Cu<sub>2</sub>ZrS<sub>3</sub> in P2<sub>1</sub>/m, nanosheet, 1 layer by BEEF-vdW => calculated direct gap E<sub>g</sub>,dir 0.807 eV
molybdenum diarsenide (MoAs<sub>2</sub>) in C2/m, (110) slab, 6.1 Å film by r2SCAN+SOC => electronic density of states near the Fermi level (within about 0.2 eV) 0.676 states/eV per atom
(110) Rb<sub>2</sub>LiAlH<sub>6</sub> surface in Fm-3m, 5.6 Å film by HISS (remark: doubtful: it includes the strain energy of another functional's geometry) => surface energy per unit area 0.34 J m⁻²
Pt<sub>3</sub>Au<sub>2</sub> in P-3m1, neutral C in an interstitial position (C<sub>i</sub>), 35-atom cell, Au-rich by r2SCAN+SOC (remark: doubtful) => E<sub>form</sub> 1.04 eV
Ag<sub>5</sub>Se in P-62m, neutral Ag monovacancy (VAg) (next to 10 Ag and 2 Se), 36-atom cell by r2SCAN meta-GGA => electronic density of states near the Fermi level (within about 0.4 eV) 0.212 states/eV per atom
Pd<sub>8</sub>AgZn<sub>2</sub>, thin film exposing the (010) face, about 10 Å thick (on the ordered crystal's own axes), with Ni for the outermost Pd by DFT (PBEsol) => magnetic moment per atom 0.11 μB per atom
Hf<sub>3</sub>TiMn<sub>3</sub>Ir in Pmmm by SevenNet-0 (machine-learned potential) => incompressibility 180 GPa
ordered Zr<sub>0.5</sub>Ti<sub>0.5</sub>Se<sub>2</sub> in P2/m, Na substituting for Ti (NaTi), 25% Na by LAK => electronic density of states near the Fermi level (within about 0.4 eV) 0.411 states/eV per atom
La3Ni7Cu2 in C2/m, (100) surface, 8.2 Å film by r2SCAN+rVV10 => electronic density of states near the Fermi level (within about 0.2 eV) 0.625 states/eV per atom
Ag5Cu in P4/mmm, (110) surface, 6.0 Å film by HISS => calculated band gap 0.00 eV
(100) UAsS surface in P4/nmm, 3.8 Å film by HISS => magnetic moment per atom 0.73 μB per atom
(11-20) Co<sub>2</sub>Ag<sub>3</sub>Cu surface in P3m1, 4.0 Å film by HSE06 hybrid DFT => magnetic moment per atom 0.71 μB per atom
CaHgSn in P63mc, (11-20) surface, 9.6 Å film by HSE06 hybrid DFT (remark: doubtful: it includes the strain energy of another functional's geometry) => surface energy per unit area 0.71 J m⁻²
H<sub>4</sub>Al<sub>2</sub>Si<sub>2</sub>O<sub>9</sub> in P1, nanosheet, 2 layers by r2SCAN+D3(BJ) (remark: doubtful) => EA 6.10 eV
baryte (barium sulfate), (100) slab, 8.8 Å film by HSE12+SOC (remark: doubtful: it includes the strain energy of another functional's geometry) => surface energy per unit area 0.53 J m⁻²
MgPt<sub>2</sub>Ga in P6<sub>3</sub>/mmc by r2SCAN+SOC (remark: doubtful: it includes the strain energy of another functional's geometry) => ΔE<sub>f</sub> -0.72 eV/atom
Hf2TaPt9 in P4/mmm, neutral Pt vacancy (site 2 of 4), 24-atom cell, from the pure elements by OFR2 (remark: doubtful: it includes the strain energy of another functional's geometry) => E<sub>form</sub> 2.05 eV
(11-20) AlB2-type molybdenum diboride surface, 6.0 Å film by DFT-LDA => WF 5.74 eV
(11-20) Y<sub>3</sub>PdAg<sub>2</sub> surface in P-3m1, 10.0 Å film by DFT (PBEsol) => WF 3.28 eV
MgPb7Se8 in C2/m by r2SCAN meta-GGA => a-axis length 28.24 Å, b lattice parameter 4.305 Å, unit-cell parameter c 7.509 Å, conventional unit cell angle β 94.74 deg
(100) PbFCl-type yttrium fluorosulfide surface, 20.5 Å film by PET-OMAD-S (machine-learned potential) => surface energy per unit area 0.86 J m⁻²
(100) TiSiC<sub>2</sub> surface in P-4m2, 11.1 Å film by MACE-MPA-0 (machine-learned potential) => surface energy per unit area 1.79 J m⁻²
CoIrPd<sub>6</sub>Zn<sub>8</sub> in I4/mmm by MACE-MPA-0 (machine-learned potential) (remark: doubtful: it relaxed to a cell whose proportions differ from the given one's by over 8%) => shear modulus (VRH average) 30.64 GPa, modulus of elasticity (Hill average) 85.33 GPa, maximum phonon frequency at Γ (simulation cell) 205.0 1/cm, polycrystalline Poisson's ratio ν (Hill average) 0.393, longitudinal sound speed in the polycrystalline material 4.087 km/s, speed of sound (shear waves, polycrystal) 1.718 km/s
MnPt<sub>2</sub>Se<sub>6</sub>, neutral Se monovacancy (VSe) (next to 1 Mn and 2 Pt) in a sheet, 27-atom cell by r2SCAN+rVV10 (remark: doubtful: the moment doesn't fit the electron count, so bands are partly filled on this k-mesh) => calculated energy of the lowest unoccupied state relative to the highest occupied state 0.000 eV
BaIr<sub>2</sub>BP in I4mm by HSE06 hybrid DFT => electronic density of states near the Fermi level (within about 0.4 eV) 0.197 states/eV per atom
Hf5IrGa2 in Fmmm, neutral Ir vacancy, 32-atom cell by r2SCAN+SOC => electronic density of states near the Fermi level (within about 0.4 eV) 0.888 states/eV per atom
MgCd<sub>5</sub>STe<sub>5</sub> in P3m1, Bi substituting for S (BiS), 1 in 4 by r2SCAN+rVV10 => net μ<sub>spin</sub> per cell 1 μ_B, highest spin magnetic moment among all atomic sites 0.303 μ_B
(101) BaCaPb surface in P4/nmm, 4.4 Å film by HSE06 hybrid DFT => IP 2.54 eV
Hf<sub>3</sub>ScAs<sub>2</sub> in P-4m2 by MS-B86bl => volume 18.8 Å^3/atom
barium manganese tungstate in No. 139 by DFT (PBEsol) (remark: not the ground state) => a-axis length 5.758 Å, unit-cell parameter c 8.144 Å
CuSO4 in P21/m, sheet, 3 layers by HISS (remark: not the ground state; doubtful) => average electron effective mass 3.21 m_0
MgCu<sub>2</sub>TiS<sub>4</sub> in I-4 by DFT (PBEsol) => ΔE<sub>f</sub> -0.92 eV/atom